DFT results

We ran BEEF-vdW on rev-vdW-DF2 geometries on an ordered monolayer of the alkyne C8H6 (R-C≡CH → RCC* + ½ H2, R = phenyl) on bare Ta(110) (remark: not checked against measurements; a small difference, which magnifies errors) and found that its reaction energy per added molecule (on going from 3.72 to 4.35 per nm², negative if favourable) is -3.6 eV and its reaction energy per added molecule (on going from 4.35 to 5.21 per nm², negative if favourable) is -0.2 eV.
We ran r2SCAN+rVV10//rev-vdW-DF2 on the reaction Si3H8* → SiH3SiH2SiH2* + H* on Ni/Si-terminated NiSi(111) precovered with 2.6 PF3 per nm² (1.16 nm² cell) (remark: the same calculation in rev-vdW-DF2 missed its lab check on clean surfaces' barriers; any barrier to entering the layer is left out) and found that its energy of the transition state relative to the gas-phase reactant is -0.38 eV.
We ran rev-vdW-DF2 on CH3CH(CH2)CH3(ads) → CH3C(CH2)CH3(ads) + H(ads) on Al/Cu-terminated η2-CuAl(001) in the b < c < a axis setting (remark: this method missed its lab check; the barrier may be too low, as DFT didn't follow the whole path) and found that its activation barrier from the adsorbed reactant is 0.99 eV.
When the band of the symmetric C-H stretch of CH3 bonded to Si (3 modes per cell) at the reacting site after the step O-H* + SiMe3(NMe2) → O-SiMe3* + HNMe2 on hydroxylated m-ZrO2(001) with 7.5 bridging OH/nm² (slab model with a cell area of 1.1 nm²) is calculated with DFT-PBEsol (remark: not checked against measurements; the product may have lower forms; rough, from few k-points), the infrared intensity (per cell, summed over both in-plane directions) is 11 km/mol.
We ran ωB97M-V//ωB97X-D3(BJ) on the gas-phase dissociation Zr(NMe2)3(OSiH3)⁺ → Zr(NMe2)3⁺ + SiH3O (remark: not checked against measurements) and found that its dissociation energy at 0 K is 3.96 eV.
We ran r2SCAN with semicore states on an O atom (bonded to 3 In and 1 Ga at 1.87 to 2.39 Å) in a-InGaZnO (In:Ga:Zn = 5:1:6) (sample 7, generated by quenching, no defect introduced) (remark: such values missed their lab check; a learned potential made the glass) and found that its quadrupole coupling C_Q of ¹⁷O is 2.72 MHz.
We ran BEEF-vdW on rescaled rev-vdW-DF2 geometries on Ta substituting for one Ti atom 2.8 Å beneath the Si/Ti-terminated (131) surface of C54 TiSi2 (axis convention a < b < c) (remark: the same calculation in rev-vdW-DF2 missed its lab check on pure metals) and found that its substitution energy (Ta taken from solid Ta, Ti returned to solid Ti) is 0.17 eV and its segregation energy (from the like site 4.6 Å deep, negative if this site is favored) is 0.00 eV.
We ran r2SCAN with semicore states on a-GaZnO (Ga:Zn = 1:1) (undefected) (remark: such values missed their lab check; a learned potential made the glass) and found that its mean size of the quadrupole coupling C_Q of ⁶⁷Zn (highest of 8 quenched samples) is 24.5 MHz, its scatter (1σ) of the mean size of the quadrupole coupling C_Q of ⁶⁷Zn (over 8 quenched samples) is 1.2 MHz, its mean size of the quadrupole coupling C_Q of ⁷¹Ga (mean over 8 quenched samples) is 17.3 MHz, its mean size of the quadrupole coupling C_Q of ⁷¹Ga (lowest of 8 quenched samples) is 15.2 MHz, its mean size of the quadrupole coupling C_Q of ⁷¹Ga (highest of 8 quenched samples) is 18.4 MHz and its scatter (1σ) of the mean size of the quadrupole coupling C_Q of ⁷¹Ga (over 8 quenched samples) is 1.1 MHz.
When a Zn atom (with a share of the trapped electrons; neighbours O at 1.90, 1.94 and 1.99 Å; nearest metal In at 2.54 Å; 2.31 Å from the defect) at interstitial H (charge -1; as a hydroxyl; nearest metals Zn at 2.3 Å, Zn at 2.5 Å, In at 2.6 Å, In at 2.6 Å and In at 2.8 Å) in a-InZnO (In:Zn = 1:2) is calculated with HSE06 on r2SCAN geometries (remark: such values missed their lab check; a learned potential made the glass; it may ionize in a larger cell; metals trap two of the electrons, and in HSE06 such forms are almost never as stable as charge +1; includes a lasting rearrangement of the glass), the quadrupole coupling C_Q of ⁶⁷Zn is -13.1 MHz and the field-gradient asymmetry η is 0.55.
When OH on nickel-terminated δ-Ni2Si(100) (axes b < a < c) with a pre-existing silicon coverage of 13.4 atoms per nm² (periodic surface cell of 1.05 square nanometres) is calculated with RPBE//rev-vdW-DF2 (remark: the same calculation in rev-vdW-DF2 missed its lab check on clean surfaces; the surface itself rearranges), the formation energy (against H2O(g) and H2(g)) is -1.24 eV and the change in adsorption energy from the clean surface (positive if weaker) is -0.98 eV.
When a single W adatom on Mo(110) with Ta in a quarter of its top layer is calculated with r2SCAN+rVV10 (remark: this method missed its lab check on metal adatoms; the added element's arrangement is assumed), the adsorption energy from the free atom (negative if bound) is -6.535 eV.
We ran HSE06 (relaxed in HSE06) on interstitial H in amorphous In-Hf-Zn oxide (In:Hf:Zn = 3:1:2) (145-atom sample no. 2, Fermi level at the conduction band minimum, against ½H2) (remark: a learned potential made the glass; not checked against measurements) and found that its formation energy at the most stable site (charge +1) is -0.74 eV, its formation energy at the most stable site (charge -1, counting only the hydride at -1) is 0.60 eV and its formation energy at the most stable site (charge -1, as a hydroxyl beside two trapped electrons) is 0.42 eV.